formula  case  theory  remark  result
pair of neutral Kr and Hf atoms in vacuum  lowest state found, referenced to the free atoms  scalar-relativistic MP2  not checked against measurements; lacks spin-orbit coupling, which matters here  E_int at R = 1.8 Å 10.02 eV; E_int at R = 2 Å 4.837 eV; E_int at R = 2.2 Å 2.391 eV; E_int at R = 2.4 Å 1.250 eV; E_int at R = 2.6 Å 0.674 eV; E_int at R = 2.8 Å 0.395 eV
bare Cu(111)  reaction [C5H4N]* + HfCp(NMe2)3 → NMe2* + [C5H4N]Hf(C5H5)(NMe2)2* (HfCp(NMe2)3 = (cyclopentadienyl)tris(dimethylamido)hafnium) at a full inhibitor layer of pyridine (bound by pyridine → C5H4N* + ½ H2; 4.7 per nm²), 1.48 nm² cell, gas at 10 Pa  transition-state theory on rev-vdW-DF2//r2SCAN+rVV10  not checked against measurements; from a constrained structure, not a true saddle; with estimated vibrations  base-10 logarithm of the unimolecular rate constant from the adsorbed state in s⁻¹ at 250 °C -41.0
amorphous HfO2 with 6.7 OH per nm²  reaction O-H* + HfCp(NMe2)3 → O-Hf(C5H5)(NMe2)2* + HNMe2 (HfCp(NMe2)3 = (cyclopentadienyl)tris(dimethylamido)hafnium) at a full inhibitor layer of iodoethane (bound by EtI → C2H5* + I*; 1.7 per nm²), 1.19 nm² cell, gas at 10 Pa  transition-state theory on r2SCAN+rVV10  not checked against measurements; a spectator ligand has slipped on or left its metal; from a constrained structure, not a true saddle; one patch of a glass that a learned potential made; with estimated vibrations  base-10 logarithm of the per-site net rate in s⁻¹ at 150 °C, assuming no competing reactions -4.2; base-10 logarithm of the per-site net rate in s⁻¹ at 250 °C, assuming no competing reactions -4.8; base-10 logarithm of the per-site net rate in s⁻¹ at 350 °C, assuming no competing reactions -5.2
OH-terminated wurtzite ZnO(0001) (5.6 bridging OH nm⁻²)  band of the antisymmetric deformation of CH3 bonded to Si (6 modes per cell) at the reacting site after the step O-H* + SiMe3(NMe2) → O-SiMe3* + HNMe2, 1.1 nm² surface cell  r2SCAN+rVV10  such values missed their lab check in r2SCAN+rVV10; the slab has an unscreened polarization field; the product may have lower forms  ω_harm (intensity-weighted mean) 1452 cm^-1; harmonic wavenumber after deuteration (H → D) 1048 cm^-1
amorphous SiO2 with 4.1 OH per nm²  reaction O-[C5H13O2Si]* + Hf(NEtMe)4 → O-Hf(NEtMe)3* + [C5H13O2Si]NEtMe (Hf(NEtMe)4 = tetrakis(ethylmethylamido)hafnium) at a full inhibitor layer of trimethoxy(propyl)silane (bound by Si(nPr)(OMe)3 + H* → SiC5H13O2* + CH4O; 2.8 per nm²), less one molecule per cell,, 1.45 nm² cell, gas at 10 Pa  transition-state theory on optB88-vdW//r2SCAN+rVV10  not checked against measurements; crowded by its periodic images; one patch of a glass that a learned potential made; the slab has a lower form; with estimated vibrations  base-10 logarithm of the per-site net rate in s⁻¹ at 150 °C, assuming no competing reactions -20.9; base-10 logarithm of the per-site net rate in s⁻¹ at 250 °C, assuming no competing reactions -16.9; base-10 logarithm of the per-site net rate in s⁻¹ at 350 °C, assuming no competing reactions -15.4
Mo_6 on Ru(0001)-(2×2)-O (0.25 ML, hcp sites)  most stable isomer lying flat on the surface  r2SCAN+rVV10  the slab's magnetism may be an artefact  minimum Mo-Mo interatomic distance in the cluster 2.20 angstrom; distance to the nearest surface O atom 2.05 angstrom; cluster charge by Bader (QTAIM) partitioning 2.53 e; Hirshfeld-partitioned net spin moment on the supported cluster 0.1 Bohr magnetons; cluster–support adhesion energy, E_adh (gas-phase cluster fixed in the adsorbed geometry as reference, positive for binding) 15.49 eV
otherwise H-passivated Si(001)-2×1 surface  reaction Br* + H* → HBr(g) (recombinative desorption) at neighbouring atoms of two dimers in one row (Si-Br and Ge-H), 2.36 nm² supercell  r2SCAN+rVV10  -  ΔZPE of reaction (to separated products) -0.08 eV
non-crystalline In–Ga–Zn oxide with [In]:[Ga]:[Zn] = 4:1:1  O atom (bonded to 2 Ga and 1 Zn; 2.39 Å from the defect) at interstitial H (charge -1; as a hydroxyl; nearest metals Zn at 2.5 Å, In at 2.8 Å, In at 2.8 Å, Ga at 3.0 Å and Ga at 3.1 Å)  LAK on r2SCAN geometries  such values missed their lab check; a learned potential made the glass; it may ionize in a larger cell; metals trap two of the electrons, and in HSE06 such forms are almost never as stable as charge +1; the sign means little, as η is near 1  ¹⁷O quadrupole coupling C_Q (eQV_zz/h) 4.42 MHz